compound; case; functional; remark; result
an antiparallel bilayer of GaSe-type AlTe on InSe in AbbA CbbC stacking; sites lettered from the bottom, anions in capitals, strained to a common lattice; HSE06-D3(BJ) on r2SCAN+rVV10 geometries; "not checked against measurements; sensitive to the layer spacing, which this method didn't relax"; energy relative to AbbA BaaB stacking -8.91 meV per unit cell
antiparallel bilayer of GaS in AbbA CbbC stacking; sites labeled bottom to top, uppercase for anions and lowercase for cations; optB86b-vdW; "not checked against measurements; sensitive to the choice of valence shells"; "energy relative to AbbA BaaB stacking -0.44 meV per unit cell; vertical distance between the nearest atomic planes of adjacent layers 3.104 Å"